DFT results

r²SCAN+rVV10 run on potassium triselenide (Cmc2_1, #36) (remark: without LO-TO splitting) finished: highest Γ-point phonon frequency = 250 cm-1
r²SCAN+rVV10 run on LiCaBS3 (P-62c, #190) finished: formation energy per atom = -1.34 eV atom⁻¹
the Bethe-Salpeter equation (on r²SCAN's bands, from G0W0's gap) run on Li3GaAl2O6 (P4_32_12, #96) finished: computed first bright exciton energy (based on the G0W0 gap) = 6.77 eV
DFT (r2SCAN) run on Li2MgSiS4 (Pnma, #62) finished: crystallographic density Dx = 2.25 g/cm3, E_coh = 3.91 eV atom⁻¹